DFT results

With r2SCAN+rVV10, we obtain for samarium(III) telluride (No. 62) an elastic constant C11 of 107 GPa, an elastic constant C12 of 37.4 GPa, an elastic constant C13 of 40.7 GPa, an elastic constant C22 of 97.5 GPa, an elastic constant C23 of 38.5 GPa and an elastic constant C33 of 77.7 GPa.
Calculations on TlBa3Br (No. 11) with r2SCAN+rVV10 yield an elastic constant C11 of 24.2 GPa, an elastic constant C12 of 19.5 GPa, an elastic constant C13 of 8.1 GPa, an elastic constant C22 of 30.7 GPa, an elastic constant C23 of 13.0 GPa and an elastic constant C33 of 23.7 GPa.
Calculations on Cs2HfMo3O12 (C2/c) with DFT (r2SCAN) yield an elastic constant C11 of 36.6 GPa, an elastic constant C12 of 8.7 GPa, an elastic constant C13 of 24.3 GPa, an elastic constant C22 of 31.5 GPa, an elastic constant C23 of 22.1 GPa and an elastic constant C33 of 76.6 GPa.
Calculations on C15 Rh2Sm with DFT (r2SCAN) yield an elastic constant C11 of 219 GPa, an elastic constant C12 of 132 GPa and an elastic constant C44 of 74.1 GPa.
With r2SCAN+U, we obtain for Ag2NiPdO4 (P2/m) an elastic constant C46 of -1.0 GPa.
With DFT (r2SCAN), we obtain for AgScY2 (No. 44) an elastic constant C11 of 94.6 GPa, an elastic constant C12 of 34.5 GPa, an elastic constant C13 of 42.6 GPa, an elastic constant C22 of 99.2 GPa, an elastic constant C23 of 20.8 GPa and an elastic constant C33 of 98.8 GPa.
With r2SCAN+U, we obtain for NiIn2GeO6 (R3) an elastic constant C15 of 7.4 GPa.
Calculations on K3CeY2Se6 (C2/m) with r2SCAN+rVV10 yield an elastic constant C46 of 9.8 GPa.